First-principles data

With r²SCAN molecular dynamics, we obtain for the recoil ejection of HfCl from the surface of initially bare monoclinic HfO2(-111), then modified (O replaced by 2 Cl: 0.8 per nm²) (kick along the outward normal to the group HfCl as a whole with ligands that it shared with its neighbours, which has 5 Hf-O, 1 Hf-Cl and 1 Cl-Hf bonds to the surface and whose Hf lies 1.77 Å below the highest atom, 1.31 nm² cell at 0 K, one trajectory after a recoil of 19.6 eV) (remark: may be off, as the trajectory didn't conserve energy well) a polar angle of the HfCl2O flight direction upon escape from the surface of 44 °, an in-plane translational energy of HfCl2O on leaving the surface of 0.73 eV, an internal kinetic energy E_kin,int of HfCl2O on clearing the surface of 2.96 eV, a kinetic energy in the slab upon escape of the HfCl2O species of 2.39 eV and a maximum displacement magnitude among slab atoms when the HfCl2O has just cleared the surface of 1.05 Å.
Calculations on the recoil ejection of AlF from the surface of F-modified α-Al2O3(0001) (O → 2 F, 7.3 nm⁻², from the bare surface) (kick along the outward normal to the group AlF as a whole with ligands that it shared with its neighbours, which has 2 Al-O, 3 Al-F and 1 F-Al bonds to the surface and whose Al lies 1.30 Å below the highest atom, 1.37 nm² cell at 0 K, one trajectory after a recoil of 8.921 eV) with r²SCAN molecular dynamics (remark: may be off, as the trajectory didn't conserve energy well) yield a polar angle of the AlF3 flight direction upon escape from the surface of 52 °, an in-plane translational energy of AlF3 on leaving the surface of 0.44 eV, an internal kinetic energy E_kin,int of AlF3 on clearing the surface of 1.13 eV, a kinetic energy in the slab upon escape of the AlF3 species of 1.64 eV and a maximum displacement magnitude among slab atoms when the AlF3 has just cleared the surface of 1.00 Å.
Calculations on the recoil ejection of AlBr2 from the surface of Br-modified Al(111) (7.3 Br nm⁻² added to the bare surface) (kick along the outward normal to the group AlBr2 as a whole, which has 2 Al-Br bonds to the surface and whose Al lies 1.27 Å below the highest atom, 0.83 nm² cell at 0 K, one trajectory after a recoil of 3.434 eV) with r²SCAN molecular dynamics yield a polar angle of the AlBr3 flight direction upon escape from the surface of 11 °, an in-plane translational energy of AlBr3 on leaving the surface of 0.00 eV, an internal kinetic energy E_kin,int of AlBr3 on clearing the surface of 0.47 eV, a kinetic energy in the slab upon escape of the AlBr3 species of 1.20 eV and a maximum displacement magnitude among slab atoms when the AlBr3 has just cleared the surface of 1.30 Å.